DFT results

r2SCAN+rVV10 run on 3C-Ag(111) deposited on trigonal Ag2BaS2(0001) finished: shortest distance across = 2.70 Å, interface dipole = 0.332 eV
r2SCAN+rVV10 run on Fd-3m LuRh2(100) on R-3m MgCN2(01-12) finished: shortest distance across = 2.25 Å, interface dipole = -0.0961 eV
r2SCAN+rVV10 run on cubic MgAg(100) deposited on rhombohedral LaAlO3(01-12) finished: shortest distance across = 1.94 Å
r2SCAN+rVV10 run on cubic SrTl(110) deposited on rhombohedral NaErS2(10-14) finished: shortest distance across = 2.99 Å, interface dipole = 0.114 eV
r2SCAN+rVV10 run on tetragonal Ti2N(110) deposited on tetragonal Ba2HfS4(110) finished: shortest distance across = 2.40 Å, interface dipole = -0.819 eV
r2SCAN+rVV10 run on P63/mmc La(0001) on P-3m1 SrZn2As2(0001) finished: shortest distance across = 2.89 Å, interface dipole = -0.727 eV
r2SCAN+rVV10 run on C11b TaNi2(001) deposited on rhombohedral AgScO2(01-12) finished: shortest distance across = 2.02 Å, interface dipole = 1.55 eV
r2SCAN+rVV10 run on face-centered cubic Au(111) deposited on cubic BeSe(110) finished: shortest distance across = 2.34 Å, interface dipole = 0.228 eV
r2SCAN+rVV10 run on hexagonal NbN(10-10) deposited on cuprite Cu2O(110) finished: shortest distance across = 1.87 Å, interface dipole = 1.01 eV
r2SCAN+rVV10 run on 3C-Ag(100) deposited on orthorhombic CaZrO3(010) finished: shortest distance across = 2.34 Å, interface dipole = 0.781 eV
r2SCAN+rVV10 run on Cmcm NbB(001) on Pnma SnSe(100) finished: shortest distance across = 2.40 Å, interface dipole = -0.450 eV
r2SCAN+rVV10 run on P63/mmc Mg(10-11) on Cmcm CaPtO3(011) finished: shortest distance across = 2.00 Å, interface dipole = -0.951 eV